{"formula": "tetragonal barium gold aluminum germanide BaAuAl2Ge", "sg": "I4mm, tetragonal", "xc": "PBE", "cell volume per atom [Å³ per atom]": 22.8}